compound	symmetry	case	theory	lowest zone-center optical phonon frequency (negative if imaginary) [cm-1]
TiMo2Sn	Ama2, No. 40	-	PBEsol	98.96
Lu3GaAlN5	I4mm, No. 107	with the lattice vectors of Sc3GaAlN5	PBEsol	-29.96